Calculated properties

Within r2SCAN+U+rVV10, NiICl (space group No. 12) is found to have a conduction-band effective mass of 3.60 m0.
Within DFT-r2SCAN, BaRhPuO₆ (space group No. 163) is found to have a conduction-band effective mass of 6.90 m0.
Sr₃InP₃ (space group No. 64) was studied in r2SCAN+rVV10, where its conduction-band effective mass equals 0.56 m0.
GeSiCl (space group P-3m1) was studied in r2SCAN+rVV10, where its conduction-band effective mass equals 0.33 m0.
K2W(O2)4 (space group R-3c) was studied in DFT-r2SCAN, where its conduction-band effective mass equals 28.00 m0.
Within DFT-r2SCAN, K₄BiSc₃O₈ (space group No. 166) is found to have a conduction-band effective mass of 1.20 m0.
Na₂LaPuS₄ (space group No. 10) was studied in DFT-r2SCAN, where its conduction-band effective mass equals 9.20 m0.
Within r2SCAN+rVV10, C₁₃H₁₂BF₂N₃ (space group No. 2) is found to have a conduction-band effective mass of 5.30 m0.
Within r2SCAN+rVV10, CsRb₂Bi₂Br₉ (space group No. 164) is found to have a conduction-band effective mass of 0.40 m0.
Within r2SCAN+U, Nd₃Ti₃O₈Se₂ (space group No. 11) is found to have a conduction-band effective mass of 2.60 m0.
Ca₂NiC₄ (space group No. 72) was studied in DFT-r2SCAN, where its conduction-band effective mass equals 0.45 m0.
Cs₂TaI₆ (space group No. 225) was studied in r2SCAN+rVV10, where its conduction-band effective mass equals 1.50 m0.
CoAl₂Cr₃S₈ (space group No. 160) was studied in DFT-r2SCAN, where its conduction-band effective mass equals 1.60 m0.
Within DFT-r2SCAN, Ag2ZnSiSe4 (space group I-4) is found to have a conduction-band effective mass of 0.15 m0.
Within r2SCAN+rVV10, Tl₃AtF₂ (space group No. 11) is found to have a conduction-band effective mass of 0.50 m0.
Ba₂ThMoO₆ (space group No. 87) was studied in r2SCAN+U, where its conduction-band effective mass equals 1.10 m0.
CsTl₂YF₆ (space group No. 148) was studied in DFT-r2SCAN, where its conduction-band effective mass equals 0.63 m0.
Li₂VP₂O₇ (space group No. 2) was studied in r2SCAN+U, where its conduction-band effective mass equals 0.57 m0.
Within r2SCAN+rVV10, BaAl₄Se₇ (space group No. 31) is found to have a conduction-band effective mass of 0.44 m0.
Within DFT-r2SCAN, KCu₂H₃ (space group No. 63) is found to have a conduction-band effective mass of 0.41 m0.
rutile MnF2 (space group P42/mnm) was studied in r2SCAN+U, where its conduction-band effective mass equals 0.53 m0.
Within r2SCAN+rVV10, C₅H₄MgN₂O₅ (space group No. 4) is found to have a conduction-band effective mass of 8.40 m0.
In₇GaP₈ (space group No. 216) was studied in r2SCAN+rVV10, where its conduction-band effective mass equals 0.10 m0.
V₆O₅F₁₉ (space group No. 1) was studied in r2SCAN+U+rVV10, where its conduction-band effective mass equals 25.00 m0.